1. ScHf2Ir9 in P4/mmm: r2SCAN spectral position of the reflectivity minimum 450 nm, reflectivity at the dip wavelength 41 %
2. SrMgSn2Cl8 in P2/m: HSE06 calculated smallest valence-to-conduction band separation at the same k-point 3.81 eV, calculated E_g^SOC 3.73 eV, calculated direct band gap with SOC 3.73 eV
3. SrAuSn in C2/m: r2SCAN maximum ρλ over the transport axes 33.8 ×10⁻¹⁶ Ω m²
4. YIrP in P213, iridium-193 Mössbauer spectra: r2SCAN Ir Mössbauer isomer shift with respect to iridium metal 0.70 mm/s
5. RbMgAlF6 in Imma: r2SCAN 4p-projected electron count per Rb site in the occupied bands 6.0, occupied Rb 4p band centre relative to the VBM -7.18 eV, 3p-projected electron count per Al site in the occupied bands 0.5, occupied Al 3p band centre relative to the VBM -3.51 eV, 2p-projected electron count per F site in the occupied bands 5.8, occupied F 2p band centre relative to the VBM -1.78 eV
6. La2RhPd in C2/m: r2SCAN abs. cross section per particle volume (small sphere in water, 400–700 nm) 14 μm²/μm³, abs. cross section per particle volume (small sphere in water, 700–1350 nm) 5.6 μm²/μm³
7. Re4Xe3O10F14 in P-1: r2SCAN+rVV10 mean Re Bader volume 8.9 Å3, mean Xe Bader volume 30.5 Å3, mean O Bader volume 16.0 Å3, mean F Bader volume 14.5 Å3
8. MnZrSnO6 in P42nm: r2SCAN+U average electron effective mass 1.10 m0